{"formula": "Ni6MnO8 (011) surface", "sg": "Cmmm, no. 65", "case": "slab: large", "xc": "the study of adsorption in HSE06+D4 (starting from r2SCAN's structures)", "OH adsorption energy (HSE06+D4) [eV]": 0.721}
{"formula": "Sr2SiTe2S2", "sg": "P21/m", "case": "anion: S", "xc": "r2SCAN+rVV10", "hydrolysis energy (forming H2S) [eV per H₂O]": -1.37}
{"formula": "Zr4Ta2C5", "sg": "C2/m, no. 12", "xc": "DFT (PBEsol)", "heat of formation [eV atom⁻¹]": -0.88}
{"formula": "PbPt2O4", "sg": "P-1, no. 2", "xc": "DFT (r2SCAN)", "heat of formation [eV atom⁻¹]": -0.86}